DFT results

Compound & Space group & Functional & Bulk modulus K [GPa] & experiment \\
\hline
Zn2SeTe & P3m1 & DFT (PBEsol) & 57 & - \\
hcp Co & P63/mmc & DFT (PBEsol) & 244 & bulk modulus 182.4 GPa (hexagonal, single crystal, 293 K, adiabatic, from single-crystal elastic constants, Voigt average) \\
hafnium molybdenum nitride Hf$_4$MoN$_5$ & R$\bar{3}$m, #166 & MACE-MPA-0 (machine-learned potential) & 271 & - \\
TiSiN$_2$O & Cc, #9 & SevenNet-0 (machine-learned potential) & 109 & - \\
Ga$_2$PBr & R3m, #160 & PET-OMAD-S+D3(BJ) (machine-learned potential) & 31 & - \\
cubic zirconium mononitride & - & DFT (PBE) & 251 & bulk modulus 249 GPa (cubic rocksalt) \\
gold (Au) & - & r2SCAN meta-GGA & 155 & bulk modulus 180 GPa (fcc) \\
ScInAl2N4 & Pm & PET-MAD-S 1.6 (machine-learned potential) & 169 & - \\